Calculated properties

A (100) surface slab of Cl4H2Mg3 (thickness ≈ 7 Å, indices referred to the ordered cell, Br substituted for the outermost Cl) was studied in PBEsol, where its thickness between the outermost atoms equals 7.981 Å and its nearest-neighbor distance between a substituted site and the rest of the film equals 2.471 Å.

Within PBE, MgO2Zn (P-4m2) is found to have a mass per unit volume of 4.117 g/cm3, an average nearest-neighbor distance of 1.991 Å, an average distance from Zn to its 4 nearest neighbors of 2.011 Å and an average distance from Mg to its 4 nearest neighbors of 1.985 Å.